Calculated properties

HISS predicts that CrPt3 [#139] has a density of states within about 0.4 eV of the Fermi level of 0.629 states/eV per atom and a largest spin moment on one atom of 3.571 μB. Measurements on CrPt3 (Pm-3m) find an ordered moment of 2.22 μB (for Cr, 300 K, ordered alloy).

GGA-PBEsol gives a neutral H interstitial (H_i) in YbPd2Si2 [#139] (25-atom cell, from the pure elements) a defect formation energy of 0.22 eV.

vdW-DF2 predicts that Cr substituting for Si in Fe3Si [Fm-3m] (1 in 8) (remark: doubtful) has a substitution energy of 0.77 eV.

MACE-MPA-0 (machine-learned potential) gives Ba2BiNbO6 [#12] a lowest optical phonon at the zone centre (negative if imaginary) of 37.94 cm⁻¹.

GGA-PBEsol gives Ca3In3Sn2 [#63] a volume of 27.7 Å³/atom.

PBEsol+DMFT gives substitutional Pt on the Rh site (Pt_Rh) in Mg2RhBiO6 [#146] (1 in 4) a largest lasting moment of a d shell in the paramagnet of 0.074 μB and a largest instantaneous moment of a d shell of 1.181 μB.

PBEsol+SOC predicts that a neutral H interstitial (H_i) in beryllium oxide [#176] (36-atom cell) has a net spin moment of the cell of 1 μB, a largest spin moment on one atom of 0.352 μB and a largest orbital moment on one atom, in size of 0.000 μB.

HSE gives the (100) surface of PtSiS [Pca21] (5.8 Å film) (remark: doubtful) a calculated band gap of 2.23 eV.